Compound	Symmetry	Case	Theory	Remark	Result
pyrochlore La2Hf2O7	Fd-3m	(211) surface, against: GaAs	band alignment (HSE06, as a correction to r2SCAN)	a learned potential puts a cut that couldn't be used 0.46 J/m² lower	E_CBM − E_CBM(GaAs) at the HSE06 level 3.60 eV; Ev(GaAs) − Ev at the HSE06 level 1.04 eV; minimum carrier injection barrier from GaAs at the lowest-energy surface in HSE06 1.04 eV
B33 HfNi	#63	-	DFT-r2SCAN	-	magnetization M 0.0 μB/atom